Calculated properties

When dissociative electron ionisation of an isolated SnF₂(OH) molecule into SnF(OH)⁺, atomic fluorine and 2 outgoing electrons is calculated with r2SCAN-D4//ωB97X-D3(BJ) (remark: not checked against measurements), the thermochemical threshold at 0 K is 12.93 eV.
When gaseous SiH3(NC4H8) (name: (pyrrolidino)silane) is calculated with r2SCAN-D4//ωB97X-D3(BJ) (remark: not checked against measurements), the vertical ionization potential is 8.12 eV and the adiabatic ionization potential is 7.50 eV.
We ran r2SCAN+rVV10 on one H2O molecule in fluorosilicate glass (SiOF) with 7% F (modelled as Si36F8O68) (at one cell's lowest site, centred 3.23 Å from the nearest atom of the undisturbed glass, closest contact H to F 2.33 Å) (remark: not checked against measurements; the glass is a bond-switching model) and found that its incorporation energy E_inc (free-gas reference, negative means bound) is -0.57 eV and its change in zero-point energy on dissolution is 0.06 eV.
When Ru(C₂H₄)(CO)⁻ formation through loss of neutral CO in DEA to gaseous Ru(C₂H₄)(CO)₂ is calculated with r2SCAN-D4//ωB97X-D3(BJ) (remark: not checked against measurements), the thermochemical threshold at 0 K is 0.97 eV.
We ran ωB97X-D3(BJ) on the product complex (PC) for SiH₃N(CH₃)₂ + HCOOH → SiH₃OCHO + HN(CH₃)₂ (protolysis, gas phase) (singlet spin state) and found that its r(Si–N) of the scissile bond is 2.21 Å, its Mayer bond index of the Si-N bond that the reaction cleaves is 0.36, its r(H–O) of the scissile bond is 4.58 Å, its Mayer bond index of the H-O bond that the reaction cleaves is 0.00, its Si–O distance (bond formed in the reaction) is 1.76 Å and its Mayer bond order of the new Si–O bond made by the reaction is 0.86.
We ran ωB97M-V/SMD//B3LYP-D4 on SiF(OSiH₃)₃ + H₂O → HF + Si(OH)(OSiH₃)₃ (in water) (un-ionized molecules at 1 M in pure water, without explicit solvation) (remark: checked against only a few measurements; the continuum hydrates HF too weakly) and found that its Gibbs free energy of reaction at 25 °C is 32.2 kJ/mol and its electronic reaction energy is 39.8 kJ/mol.
We ran DD-r2SCAN on La substituting for Hf in baddeleyite-type hafnium dioxide (total magnetic moment 2 μB for q = +1 and 1 μB for q = 0) (remark: the same atoms are lower as another defect; the host itself traps this carrier about as well) and found that its ε(+/0) − Ev is 0.77 eV and its Ec − ε(+/0) is 5.81 eV.
We ran RPBE//rev-vdW-DF2 on TiI adsorbed on N/Ti-terminated TiN(100) (remark: the same calculation in rev-vdW-DF2 missed its lab check) and found that its formation energy referenced to solid Ti and gas-phase HI and H₂ is -0.13 eV.
When Mg on Si's site in β-Si3N4 (P63/m) (charge -1, spin 1/2, about Cs symmetry, nucleus: N with 3 Si at 1.74 to 1.77 Å, 2.85 Å from the atom with the most spin, mean of 2 alike) is calculated with HSE, the ¹⁴N Fermi contact hyperfine constant is 5.72 MHz, the ¹⁴N dipolar HFCC A_dip (A∥ = A_iso + 2A_dip) is 4.65 MHz, the CQ(¹⁴N) is -1.55 MHz, the EFG asymmetry parameter η is 0.08, the Voronoi spin population of the atom is 0.080 electrons and the l = 0 projected spin population in the atom's PAW sphere is 0.003 electrons.
When Al on Hf's site next to interstitial H in HfZrO4 (Pc) (an ordered alloy, in its lowest form at each charge) is calculated with HSE (remark: not checked against measurements), the formation energy relative to the unstrained crystal at -1.5% hydrostatic volume strain, charge -2, Fermi energy at the valence band edge is 18 meV, the formation energy relative to the unstrained crystal at +1.5% hydrostatic volume strain, charge -2, Fermi energy at the valence band edge is -35 meV, the formation enthalpy change of the defect in charge state -2 with -2% equibiaxial strain in the (001) plane, Fermi energy at the valence-band edge is -199 meV, the formation enthalpy change of the defect in charge state -2 with +2% equibiaxial strain in the (001) plane, Fermi energy at the valence-band edge is -58 meV, the strain-induced shift in formation energy for charge state q = -2 with EF at the valence band maximum, uniaxial stress along [100], ε = -1% is -26 meV and the strain-induced shift in formation energy for charge state q = -2 with EF at the valence band maximum, uniaxial stress along [100], ε = +1% is -9 meV.
We ran PBE0-D3(BJ) on r2SCAN+rVV10 geometries on one He atom in amorphous ZrO2 (at one cell's lowest site, centred 2.38 Å from the nearest atom of the undisturbed glass, closest contact He to O 2.41 Å) (remark: not checked against measurements; a learned potential made the glass) and found that its incorporation energy E_inc (free-gas reference, negative means bound) is 0.16 eV.
When gas-phase negative ion formation via e⁻ + CHFBr → CFBr⁻ + H is calculated with PBE0-D3(BJ)//ωB97X-D3(BJ) (remark: not checked against measurements), the thermochemical threshold at 0 K is 1.98 eV.
We ran rev-vdW-DF2 on the decomposition of adsorbed SiClOCH(CH₂N(CH₃)₂)(CH₃) to adsorbed dmap and adsorbed SiCl on the Ni/Si-terminated (111) surface of NiSi (dmap: 1-dimethylamino-2-propoxide) (remark: this method missed its lab check; the saddle has no imaginary mode on a rigid slab; the barrier may be too low, as DFT didn't follow the whole path) and found that its intrinsic activation energy of the surface step, from the adsorbed reactant is 0.24 eV.
When the gas-phase dissociation Y(tBu)Cl2 → YCl2 + tBu is calculated with B2GP-PLYP-D3(BJ)//ωB97X-D3(BJ) (remark: not checked against measurements), the bond dissociation energy at 0 K is 2.48 eV.
When a Ga atom (bonded to 6 O; 2.61 Å from the defect) at interstitial H (charge -1; as a hydroxyl; nearest metals In at 2.6 Å, Ga at 2.6 Å, Ga at 2.8 Å, In at 2.8 Å and In at 3.1 Å) in amorphous mixed oxide of indium, gallium and zinc in the atomic proportions 10:1:1 is calculated with r²SCAN (remark: not checked against measurements; a learned potential made the glass; it may ionize in a larger cell; metals trap two of the electrons, and in HSE06 such forms are almost never as stable as charge +1; includes a lasting rearrangement of the glass; without the cell's charged background, about 0.2 eV higher per unit of positive charge; with the core hole its sign may differ), the initial-state Ga 1s core-level shift (CLS) from the mean Ga binding energy in the defect-free film is 0.15 eV and the defect-induced initial-state shift in the Ga 1s binding energy of the same atom is 0.28 eV.
When CO₂ on 1L h-BN, free-standing (non-dissociative adsorption, θ = 0.74 nm⁻²) is calculated with RPBE-D3//r2SCAN+rVV10 (remark: not checked against measurements), the adsorption energy (negative if bound) is -0.16 eV.
We ran rev-vdW-DF2 on the reaction Mo((CH3)3CN)2(N(CH3)2)* → Mo((CH3)3CN)2* + N(CH3)2* on Mo/N-terminated β-Mo2N(001) (remark: the program warned about an electronic state) and found that its Mo-N separation at the saddle point for the dissociating bond is 3.39 Å, its imaginary frequency of the transition state (magnitude, rigid slab) is 94 cm-1, its net Bader charge on the adsorbate in the activated complex is -1.29 e and its ZPE correction to the forward barrier is -0.07 eV.
When a free-standing (100) film of 6 cation layers cut from β (C2/m) Ga2O3 (indexed on a 12.2 × 3.0 × 5.8 Å cell, 2×1 cell, with 1 × (O added as a peroxide) on each face per 35 Å² cell) is calculated with r2SCAN+rVV10 (remark: the same calculation in HSE06 missed its lab check; the k-mesh can miss a band edge), the ionization energy from the bulk VBM averaged over both surfaces is 7.95 eV.
We ran r2SCAN + Boltzmann transport with a constant relaxation time on pentaniobium trisilicide (I4/mcm) (r2SCAN-relaxed structure) (remark: this method missed its lab check on Hall coefficients for a constant mean free path) and found that its weak-field ordinary Hall coefficient at 295 K with the magnetic field along the a axis is -5.22 ×10⁻¹⁰ m³/C, its low-field ordinary RH (295 K, H ∥ c) is -8.40 ×10⁻¹⁰ m³/C and its orientation-averaged normal Hall coefficient at 295 K (low field, negative for n-type conduction) is -6.28 ×10⁻¹⁰ m³/C.
We ran HSE06-D3(BJ)//r2SCAN+rVV10 on the reaction O-Sn(NMe2)3* + O → O-Sn(NMe2)2(NMeCH2)* + OH (hydrogen abstraction by a radical; following O-H* + Sn(NMe2)4 → O-Sn(NMe2)3* + HNMe2; the grafted Sn is bonded to one O of the surface) on α-cristobalite SiO2(101) with 4.9 single silanols per nm² (1.63 nm² cell) (remark: not checked against measurements) and found that its energy change from the separated reactants to the separated products, at the energetically preferred site found is -0.55 eV.
We ran PBEsol + Boltzmann transport with a constant relaxation time on ZrNi₄P₂ (P4₂/mnm) (r2SCAN-relaxed structure) (remark: the same calculation in r2SCAN missed its lab check on Hall coefficients for a constant mean free path) and found that its weak-field ordinary Hall coefficient at 295 K with the magnetic field along the a axis is 0.961 ×10⁻¹⁰ m³/C, its low-field ordinary RH (295 K, H ∥ c) is 2.52 ×10⁻¹⁰ m³/C and its orientation-averaged normal Hall coefficient at 295 K (low field, negative for n-type conduction) is 1.48 ×10⁻¹⁰ m³/C.
When the ligand transfer O* + SOCl2 → O-SOCl* + Cl*, which hands Cl to a top W atom (originally bonded to 5 O) on bare monoclinic WO3(001) (1.08 nm² cell) is calculated with rev-vdW-DF2//r2SCAN+rVV10 (remark: not checked against measurements; other bonds change too), the reaction energy referenced to the separated reactants is -0.43 eV.
When gaseous Ru(O2CH) (name: (formato)ruthenium) is calculated with ωB97M-V//ωB97X-D3(BJ), the Ru 5s contribution to the orbital occupied by the extra electron at the optimized anion geometry is 77 %, the O 2p contribution to the orbital occupied by the extra electron at the optimized anion geometry is 5 %, the excess-electron orbital weight outside the occupied free-atom shells (relaxed anion) is 14 % and the RMS radius of the excess-electron orbital in the relaxed anion is 2.3 Å.
When a Ga atom (bonded to 5 O; 3.87 Å from the defect) at interstitial H (charge -1; as H on metal; nearest metals Zn at 1.5 Å, Ga at 2.1 Å, In at 3.3 Å, Zn at 3.4 Å and Ga at 3.5 Å) in amorphous mixed oxide of indium, gallium and zinc in the atomic proportions 1:2:1 is calculated with r²SCAN (remark: not checked against measurements; a learned potential made the glass; usually not the lowest form at this charge; includes a lasting rearrangement of the glass; without the cell's charged background, about 0.2 eV higher per unit of positive charge; with the core hole its sign may differ), the initial-state Ga 1s core-level shift (CLS) from the mean Ga binding energy in the defect-free film is -0.04 eV and the defect-induced initial-state shift in the Ga 1s binding energy of the same atom is -0.10 eV.
When the gas-phase dissociation CuCp(N2) → CuCp + N2 is calculated with ωB97M-V//ωB97X-D3(BJ) (remark: not checked against measurements), the bond dissociation energy at 0 K is 0.93 eV.
We ran HSE06-D3(BJ)//r2SCAN+rVV10 on the reaction SiH2Cl2(g) → SiHCl2* + H* (dissociative adsorption; SiHCl2 goes to the Ge rest atom and H to the Ge adatom) at an adatom and the nearest rest atom (bare Ge and bare Ge) on clean Ge(111)-(2×2) with adatoms (slab model with a 1.66 nm² lateral cell) (remark: r2SCAN+rVV10 missed its lab check on barriers) and found that its Ea from the adsorbed state is 0.64 eV, its transition-state energy relative to the separated reactants is 0.07 eV, its barrier for the reverse reaction is 0.55 eV and its overall kinetic barrier (largest cumulative energy climb between any state and a later one) is 0.64 eV.
We ran transition-state theory on rev-vdW-DF2//r2SCAN+rVV10 on the reaction O-H* + MoO2Cl2 → O-MoO2Cl* + HCl at a full inhibitor layer of hexamethyldisilazane (bound by SiMe3(NHSiMe3) + H* → SiC3H9* + SiC3H11N; 2.7 per nm²), less one molecule per cell, on amorphous Al₂O₃ with 7.2 OH per 100 Å² of surface (supercell area 1.11 nm², p_gas = 10 Pa) (remark: not checked against measurements; one patch of a glass that a learned potential made; the slab has a lower form; with estimated vibrations) and found that its Arrhenius activation energy Ea with the adsorbed state as initial state, T = 400 °C is 1.08 eV, its log10 of the rate constant from the adsorbed state in s⁻¹ at 400 °C is 5.1, its log10 of the back-reaction rate constant in s⁻¹ at 400 °C is 8.5, its Arrhenius activation energy for desorption of the gaseous product at 400 °C is 0.33 eV, its common logarithm of k_des in s⁻¹ for the volatile product at 400 °C is 13.1 and its log10 of the reaction probability per impingement at T = 400 °C is -5.6.
We ran PBEsol on HSE06 geometries on an O vacancy with added 2 F (charge 0; 1.5 Å into the amorphous InGaZnO4 from the interface; nearest its centre are F at 1.0 Å, Zn at 1.5 Å and F at 1.7 Å) in a stack of atomistic model 2 of the all-amorphous SiO₂-on-InGaZnO₄ stack (remark: atoms' shifts narrowly missed their lab check; one small model of the interface; includes a wider rearrangement of the stack) and found that its defect-induced O 1s BE shift in the initial-state approximation (one atom, 2.9 Å from the defect center) is 0.04 eV, its defect-induced O 1s BE shift in the initial-state approximation (one atom, 3.1 Å from the defect center) is -0.07 eV, its defect-induced O 1s BE shift without final-state effects (one atom 3.2 Å from the defect center, lower signed value of the 2 site types there) is -0.83 eV, its initial-state ΔBE(O 1s) due to the defect (single atom, higher ΔBE of 2 site types 3.2 Å from defect center) is 0.05 eV, its defect-induced O 1s BE shift without final-state effects (one atom 3.3 Å from the defect center, lower signed value of the 2 site types there) is -0.79 eV and its initial-state ΔBE(O 1s) due to the defect (single atom, higher ΔBE of 2 site types 3.3 Å from defect center) is 0.50 eV.
When Si substituting for Ga in hexagonal gallium(III) nitride (charge +1, C3v symmetry, local vibrational mode: the 3rd highest of 5, mainly a stretch of N-Si) is calculated with r²SCAN (remark: may lie within the host's longitudinal optical band), the harmonic vibrational frequency is 764 cm-1, the harmonic frequency with the defect's ²⁸Si replaced by ³⁰Si is 760 cm-1 and the harmonic vibrational frequency with one ¹⁴N atom 1.79 Å from the defect's Si replaced by ¹⁵N is 751 cm-1.
When gaseous Ni(CO)2(PMe3) (name: dicarbonyl(trimethylphosphine)nickel) is calculated with B2GP-PLYP-D3(BJ)//ωB97X-D3(BJ) (remark: not checked against measurements; the double hybrid and the other functionals disagree; spin-contaminated), the EA_vert is -1.20 eV, the adiabatic electron affinity EA_ad is -0.86 eV and the anion vertical detachment energy is -0.73 eV.
When C₆H₆ on Si-terminated tetragonal MoSi₂(112) at an initial Si adatom coverage of 16.9 × 10¹⁴ cm⁻² (slab area 1.24 × 10⁻¹⁴ cm² per cell) is calculated with rev-vdW-DF2 (remark: the surface itself rearranges; the layer rearranges into a lower form than its reference; the layer has a lower arrangement that the search missed), the Bader charge on the adsorbate (net) is -1.10 e, the ΔΦ_ads is -0.56 eV and the highest harmonic vibrational frequency of the adsorbate is 3091 cm-1.
When the reaction Al(C2H5)* → Al* + C2H5* on Al-terminated RuAl(100) is calculated with RPBE//rev-vdW-DF2 (remark: this method puts whole depositions too far uphill), the ΔE of reaction with adsorbates at infinite separation is -0.33 eV.